formula  space group  case  method  calculated smallest direct gap [eV]  energy relative to the unstrained cell [meV/atom]  mean in-plane stress, positive in tension [GPa]
tetragonal Ag2GaBO4  I-4  +1.5% equibiaxial strain in (001)  N12-SX  2.307  1.666  1.766